Simulation summary

CuLi$_{2}$ClBr$_{2}$ (P3m1) was studied in PET-OMAD-S (machine-learned potential) (remark: without LO-TO splitting), where its highest phonon wavenumber at q = 0 (without LO–TO splitting) equals 367 cm^-1.

Ni$_{3}$Ag$_{2}$ (R$\bar{3}$m) was studied in GGA-PBEsol, where its formation energy equals 0.20 eV per atom.

ordered W$_{0.25}$Mo$_{0.75}$S$_{2}$ (Imm2) ((010) in-plane biaxial strain of -1.5%) was studied in PBE+D3(BJ), where its volume equals 16.9 Å3/atom.

Within GGA-PBE, CoMnOS (Cm) is found to have a total magnetic moment per atom of 0.00 μ_B/atom.

VBiSe$_{4}$ (P$\bar{6}$m2) was studied in PBE+D3(BJ), where its total magnetic moment per atom equals 0.16 μ_B/atom.

Sc$_{2}$HgS$_{4}$ (P$\bar{4}$2m) was studied in GGA-PBE, where its Debye temperature derived from elastic moduli equals 186.4 K.

Within GGA-PBE, CrTaNb4N6 (P3m1) is found to have a total magnetic moment per atom of 0.05 μ_B/atom.

Within GGA-PBE, CdAgAuPd (R$\bar{3}$m) (at p = 5 GPa) is found to have a volume of 17.1 Å3/atom.